Computed values

CuF₂, nanosheet, in-plane strain: +2.4%, biaxial
functional: HSEsol
ionization energy: 9.8 eV